Calculated properties

H<sub>2</sub>S on bare C-type (bixbyite) In<sub>2</sub>O<sub>3</sub>(111), coverage 0.56 per nm², intact / rev-vdW-DF2//r²SCAN+rVV10 (remark: not checked against measurements; at best metastable, as a reacted form is lower in r2SCAN+rVV10) / electronic adsorption energy ΔE<sub>ads</sub>, exothermic negative: -0.60 eV
A-type La<sub>2</sub>O<sub>3</sub>, Zn substituting for La, net spin 2 μB at charge +1 and 1 μB at charge 0 / r2SCAN (remark: the same atoms are lower as another defect; one vibration describes it poorly; from an extrapolated curve; such values missed their lab check) / Huang-Rhys parameter for charge state +1, from the relaxed geometry of charge state 0: 35